DFT results

r2SCAN+rVV10 with HSE06 band edges predicts that an orthorhombic cobalt monoboride (210)/tetragonal PZT 50/50 (110) [perovskite (100)] Schottky contact (remark: this method failed a lab check: a barrier's change between two metals on one substrate) has an EF − Ev at the interface of 2.20 eV.
r2SCAN with HSE06 band edges predicts that a crystalline HfAlC₂/a-HfO₂ gate stack, interfacial oxygen 4.5 nm⁻² (remark: a learned potential made the glass; doubtful) has an EF − Ev at the interface of 4.257 eV.
r2SCAN with HSE06 band edges predicts that a CoTc/a-ZrO₂ gate stack (remark: a learned potential made the glass; doubtful) has an EF − Ev at the interface of 3.589 eV.
r2SCAN with HSE06 band edges predicts that a Cu₃Co/a-SiO₂ gate stack (remark: a learned potential made the glass; doubtful) has an EF − Ev at the interface of 5.098 eV.